Calculated properties

When an O atom (bonded to 1 In and 2 Ga; 3.10 Å from the defect) at an O vacancy (charge 0; the missing O was bonded to 3 In and 1 Ga; nearest metals In at 1.5 Å, In at 2.1 Å, In at 2.4 Å, Ga at 2.8 Å and In at 3.7 Å) in melt-quenched amorphous InGaZnO4 (quench rate 270 K/ps) is calculated with DFT-r2SCAN (remark: such values missed their lab check; a learned potential made the glass), the ¹⁷O quadrupolar coupling constant C_Q is 5.28 MHz and the η (EFG) is 0.56.